First-principles data

| crystal | space group | functional | formation energy [eV/atom] |
|---|---|---|---|
| MnCrVO₆ | P-1, No. 2 | r²SCAN+U | -2.15 |